Simulation summary

When an ordered monolayer of the sulfonic acid C6H6O3S (R-SO3H → RSO3* + H*, R = phenyl, H* on a surface anion) on adsorbate-free monoclinic ZrO₂(001) surface (2.48 molecules per nm², 2 per cell) is calculated with rev-vdW-DF2 (remark: this kind of calculation missed its lab check; includes a rearrangement of the surface), the adlayer thickness from the outermost atom of the uncoated surface to that of the adsorbates, disregarding hydrogen is 4.3 Å. We ran rev-vdW-DF2 on an ordered monolayer of the carboxylic acid C7H6O2 (R-COOH → RCOO* + H*, R = phenyl, H* on a surface anion) on clean rutile TiO₂ (110) surface (3.49 molecules per nm², 2 per cell) (remark: this kind of calculation missed its lab check; sensitive to the slab's thickness) and found that its adlayer thickness from the outermost atom of the uncoated surface to that of the adsorbates, disregarding hydrogen is 5.4 Å.